Computed values

compound; symmetry; theory; mass density [g/cm3]; mean nearest-neighbour (NN) spacing [Å]; unit-cell parameter a [Å]; unit-cell parameter b [Å]; cell parameter along the c axis [Å]; average bond length from Ga to its 12 closest atoms [Å]
GaIn3Hf8C4; Imm2, #44; r²SCAN; 11.40; 2.465; 3.302; 29.18; 5.713; 3.166